Calculated properties

We ran mBJ on ordered PbS0.5Te0.5 (P4/nmm) (external pressure of 4.5 GPa) and found that its calculated direct gap Eg,dir is 0.588 eV. We ran DFT (LDA) on AgLi2Sb (Cmcm) (+0.8% equibiaxial strain in (001)) and found that its calculated direct gap Eg,dir is 0.185 eV. When W2SSe3 (P-3m1) (at 1 GPa) is calculated with rev-vdW-DF2, the calculated direct gap Eg,dir is 1.026 eV. We ran DFT-PBE on O3Y2 (P21/m) and found that its calculated direct gap Eg,dir is 2.830 eV. In the lab, O3Y2 (Ia-3) shows a band gap of 5.6 eV (approximate). We ran DFT-PBEsol on ordered Ga0.6Al0.4P (Cm) (uniaxially strained by -3% along [100], zero transverse strain) and found that its calculated direct gap Eg,dir is 1.976 eV. When 4H-CSi (starting from the P63mc structure) is calculated with DFT-PBE, the calculated direct gap Eg,dir is 3.340 eV. When CSi (3C, F-43m) is measured, the smallest direct gap is 6.0 eV (298 K). When wurtzite CdSe is calculated with HSE06@PBE, the calculated direct gap Eg,dir is 1.472 eV. Experimentally, CdSe (P63mc) has a band gap of 1.74 eV (hexagonal). We ran HSE06@PBE on BGaNP (P-6m2) (+1% equibiaxial strain in (0001)) and found that its calculated direct gap Eg,dir is 1.380 eV.